[DFT-PBEsol] SbAl2B2As5 (R3m): formation energy = 0.2 eV/atom
[PET-OMat-S (machine-learned potential)] intermetallic TiFePd2 (I4/mmm): formation energy = -0.4 eV/atom
[DFT-r2SCAN] iron aluminum germanide (Fe3Al2Ge) (P-3m1), keeping the Fe3Al2Si lattice: calculated band gap = 0.0 eV
[PET-MAD-S 1.6 (machine-learned potential)] Sc4CSeS (Imma): shear modulus (Hill average) = 72.05 GPa, Young's modulus (Hill average) = 167.3 GPa, Poisson's ratio (Hill average) = 0.161, longitudinal speed of sound in a polycrystal = 6.997 km/s, transverse speed of sound in a polycrystal = 4.447 km/s, elastic Debye temperature = 538.8 K
[PET-OMat-S (machine-learned potential)] intermetallic MnAu2 (I4/mmm): bulk modulus = 120 GPa
[r²SCAN+rVV10] MgCd2Zn2O5 (I-4m2): calculated band gap = 0.8 eV
[OFR2] cobalt chromium selenide (CoCr2Se4) (C2/m), biaxial ε_∥ = -1.5%, (001) plane: density of states within about 0.2 eV of the Fermi level = 0.289 states/eV per atom, spin polarisation near the Fermi level = 95.08 %, largest spin moment on one atom = 2.999 μB
[MACE-MPA-0 (machine-learned potential)] Pb3MgS4 (P4/mmm), +1% biaxial strain in the (001) plane: volume = 26 Å³/atom
[HSE06+D3(BJ)] TaO2 (P-3m1): density of states within about 0.2 eV of the Fermi level = 0.471 states/eV per atom, mean Fermi velocity = 4.635 10⁵ m/s
[DFT-PBEsol] calcium platinum copper boride (CaPt3CuB) (P6/mmm), keeping the CaNi3CuB lattice: density of states within about 0.4 eV of the Fermi level = 0.238 states/eV per atom
[DFT-HSE06] Mg4BC (P-3m1), ordered P-3m1 structure with 0% unlike-atom pairs: calculated band gap = 0.0 eV
[r²SCAN+D3(BJ)-ATM] C11H15CuCl2N2O2 (P1): hole mass (harmonic mean over directions) = 3.494 m_e
[DFT-PBEsol] strontium yttrium gold sulfide (SrYAuS3) (C2/m): formation energy = -1.6 eV/atom
[DFT-r2SCAN] intermetallic TiIrRhGa (I-4m2): calculated band gap = 0.0 eV
[TASK] La2OS2 (P4/nmm): hole mass (harmonic mean over directions) = 1.373 m_e
[DFT-PBEsol] intermetallic RuCu2Al4 (Cmmm): volume = 14 Å³/atom
[DFT-r2SCAN] GaAl2In3N5Sb (Cm), keeping the In3Al2GaN5As lattice (remark: doubtful): density of states within about 0.4 eV of the Fermi level = 0.174 states/eV per atom
[DFT-HSE06] TiMo8 (I4/mmm): density of states within about 0.2 eV of the Fermi level = 0.380 states/eV per atom
[vdW-DF-C09] AsSe (Cmc21), at 4.5 GPa: density of states within about 0.4 eV of the Fermi level = 0.381 states/eV per atom
[BEEF-vdW] gallium scandium nitride (GaSc2N3) (Cmcm), biaxial ε_∥ = +3%, (100) plane: calculated smallest direct gap = 1.626 eV
[mBEEF] In3BN3P (Cm): density of states within about 0.2 eV of the Fermi level = 0.037 states/eV per atom
[DFT-PBEsol] CoNiAs (F-43m): elastic constant C44 = 76.34 GPa, Poisson's ratio (Hill average) = 0.398, longitudinal speed of sound in a polycrystal = 5.413 km/s, transverse speed of sound in a polycrystal = 2.226 km/s, elastic Debye temperature = 320.8 K
[SG4] intermetallic Au6Cu5 (Immm): density of states within about 0.4 eV of the Fermi level = 0.296 states/eV per atom
[PET-OMAD-S (machine-learned potential)] intermetallic Ba4Mg3Cu (P4/mmm): formation energy = 0.0 eV/atom